We ran DFT-PBEsol on AlInAsP (Pmm2, #25) and found that its longest As bond length in the first coordination shell is 2.597 Å.
When Al4PAs3 (Pmm2) (+3% biaxial strain in the (001) plane) is calculated with DFT-PBEsol, the longest As bond length in the first coordination shell is 2.492 Å and the ε_zz (z normal to the (001) plane) is -3.187 %.
We ran DFT-PBE on ordered In0.6Ga0.4As (Cm, #8) (ε_biax = -3% in the (100) plane) and found that its longest As bond length in the first coordination shell is 2.677 Å and its ε_zz (z normal to the (100) plane) is 2.132 %.
We ran DFT-PBEsol on In4GaP4As (Cm) (+2% biaxial strain in the (001) plane) and found that its longest As bond length in the first coordination shell is 2.642 Å and its ε_zz (z normal to the (001) plane) is -2.014 %.
We ran DFT-PBE on Sb2AsPO10 (C2, #5) (under uniaxial strain of +1.5% in the [001] direction) and found that its longest As bond length in the first coordination shell is 1.721 Å and its mean transverse strain ε_trans is -0.111 %.
When ordered NbAs0.5P0.5 (Cm, #8) (under uniaxial strain of -2% in the [001] direction) is calculated with DFT-PBEsol, the longest As bond length in the first coordination shell is 2.601 Å and the mean transverse strain ε_trans is 0.694 %.
When ordered AlP0.5As0.5 (Pm, #6) (under uniaxial strain of -0.8% in the [010] direction) is calculated with DFT-PBE, the longest As bond length in the first coordination shell is 2.479 Å and the mean transverse strain ε_trans is 0.195 %.
When TiWAs2 (Imm2) (+1% biaxial strain in the (010) plane) is calculated with DFT-PBEsol, the longest As bond length in the first coordination shell is 2.585 Å and the ε_zz (z normal to the (010) plane) is -0.956 %.
When GaAl2As3 (Imm2) (at 3 GPa) is calculated with DFT-PBEsol, the longest As bond length in the first coordination shell is 2.429 Å and the ΔV/V is -3.779 %.
We ran DFT-PBEsol on GaInAsSb (Pmm2, #25) and found that its longest As bond length in the first coordination shell is 2.639 Å.
When Al2In2NAs3 (Pm, #6) (under uniaxial strain of -2.4% in the [100] direction) is calculated with DFT (LDA), the longest As bond length in the first coordination shell is 2.647 Å and the mean transverse strain ε_trans is 0.857 %.
We ran DFT-PBE on ordered AlAs0.75Sb0.25 (Cm, #8) (ε_biax = -0.5% in the (010) plane) and found that its longest As bond length in the first coordination shell is 2.517 Å and its ε_zz (z normal to the (010) plane) is 0.299 %.